Simulation summary

formula, space group, system, theory, result
VPt₁₂Au₃, "P4/mmm, #123", -, HSE06, DOS within ~0.4 eV of E_F 0.750 states/eV per atom
Mn₈Al₇As, "Cmmm, #65", intermediate pair configuration, PBEsol, DOS within ~0.4 eV of E_F 0.967 states/eV per atom; spin polarization near E_F -75.33 %; net μ_spin per cell 24.95 μ_B; largest local magnetic moment (spin contribution) 1.718 μ_B